DFT results

Co3Pd [Imm2]
functional: GGA-PBEsol
magnetization M: 1.37 μB per atom

ordered TiTa0.5Nb0.5CuRu [Pmm2, No. 25], periodic 2/2 multilayer
functional: MACE-MPA-0 (machine-learned potential)
modulus of rigidity (Hill average): 43.77 GPa
Young's modulus E in the Hill approximation: 121.1 GPa
isotropic Poisson ratio (VRH): 0.384
longitudinal wave velocity of the polycrystalline aggregate: 4.904 km s⁻¹
aggregate shear-wave velocity V_S: 2.131 km s⁻¹
Debye temperature Θ_D from the average sound velocity: 290.2 K